Q: What does RPBE give for Al on Si sites at the (211) twin boundary in C11b WSi₂ (one solute atom per 0.85 nm²) (remark: not checked against measurements)?
A: The segregation energy from a substitutional site in bulk WSi2 (negative if bound) (most stable site) is -0.52 eV.